1. Q³ α-cristobalite SiO$_{2}$(101) surface (4.9 SiOH nm⁻²), band of the bend of OH bonded to Si (mixed with the Si-O stretch of OH bonded to Si; motion of the slab's own bonds; the 5th highest in wavenumber of 6 such; one mode per cell) at the reacting site before the step Si-O-H* + HfCl4 → Si-O-HfCl3* + HCl (earlier: SiCl4 binds at O-H and loses Cl as HCl, then H2O replaces the grafted group's Cl with OH, releasing HCl (three times)), simulation cell of 1.6 nm²: r2SCAN+rVV10 (remark: such values missed their lab check in r2SCAN+rVV10) harmonic wavenumber 960 cm-1